DFT results

At the r2SCAN+D3(BJ) level, a neutral v_I center in Ca2NI in P63/mmc (32-atom host supercell) shows a cell spin magnetic moment of 0.999 μB and a max. atomic spin moment ms of 0.021 μB.
At the SevenNet-l3i5 (machine-learned potential) level, a neutral Ag_Y center in yttrium silver hafnium sulfide YAgHfS4 in Imma (28 atoms per supercell, pure elements as reference) shows a defect formation energy of 6.12 eV.